Calculated properties

At the r2SCAN level, interstitial oxygen in amorphous indium gallium zinc oxide (In:Ga:Zn = 5:1:3) (charge -2, as an oxide ion, with O bonded to Zn at 2.01 Å, Ga at 2.02 Å, In at 2.11 Å, In at 2.12 Å) (remark: a learned potential made the glass) shows a highest harmonic vibrational frequency of the defect atoms (host fixed) of 565 cm^-1 and a Bader charge on that O atom of -1.28 e.